BaSrCdPBi (space group Cmc21), (100) surface, 4.6 Å film | HSE06 hybrid DFT | conduction band minimum below the vacuum level: 2.73 eV
S1 Se5 Sn6 (010) (space group C2/m, no. 12), t_film = 12.6 Å | r2SCAN meta-GGA | conduction band minimum below the vacuum level: 3.77 eV
MgHN (space group Ama2), (110) surface, 8.8 Å film | DFT (PBEsol) | conduction band minimum below the vacuum level: 2.49 eV
Ba1 Bi2 Mg2 (101) (space group I4/mmm, no. 139), t_film = 13.2 Å | r2SCAN meta-GGA | conduction band minimum below the vacuum level: 3.57 eV